First-principles data

r2SCAN+D3(BJ)-ATM run on V5S4 (I4/m, no. 87) finished: formation energy from the elements = -1.13 eV/atom